Calculated properties

When Nb₂V₃Fe (space group P6₃/mmc) is calculated with r2SCAN, the colour CIELAB (L*) is 82, the colour CIELAB (a*) is 0.00, the colour CIELAB (b*) is 2 and the colour CIELAB (C*) is 2. When LaCoGa (space group P2₁/c) is calculated with r2SCAN, the colour CIELAB (L*) is 76, the colour CIELAB (a*) is 0.00, the colour CIELAB (b*) is 2 and the colour CIELAB (C*) is 2. We ran r2SCAN+rVV10 on Ca2PdGa (space group R3m) and found that its colour CIELAB (L*) is 81, its colour CIELAB (a*) is 6, its colour CIELAB (b*) is 7 and its colour CIELAB (C*) is 9. When CuAgAu₄Zn₂ (space group R3̄m) is calculated with r2SCAN, the colour CIELAB (L*) is 92, the colour CIELAB (a*) is 2, the colour CIELAB (b*) is 26 and the colour CIELAB (C*) is 27. When Sr₃Pd₄Ga₄ (space group I4̄3m) is calculated with r2SCAN, the colour CIELAB (L*) is 74, the colour CIELAB (a*) is 18, the colour CIELAB (b*) is -1 and the colour CIELAB (C*) is 18. We ran r2SCAN on LaZnGa (space group P6₃/mmc) and found that its colour CIELAB (L*) is 75, its colour CIELAB (a*) is 3, its colour CIELAB (b*) is -1 and its colour CIELAB (C*) is 3. When FeCo3 (space group Immm) is calculated with r2SCAN, the colour CIELAB (L*) is 76, the colour CIELAB (a*) is 0.00, the colour CIELAB (b*) is -2 and the colour CIELAB (C*) is 2. We ran r2SCAN on 3C-BaRuO₃ and found that its colour CIELAB (L*) is 45, its colour CIELAB (a*) is 1, its colour CIELAB (b*) is -21 and its colour CIELAB (C*) is 21.